First-principles data

Task: estimate the r2SCAN result for Y2Au3Ge (Pmm2).
Answer: bulk elastic modulus 102 GPa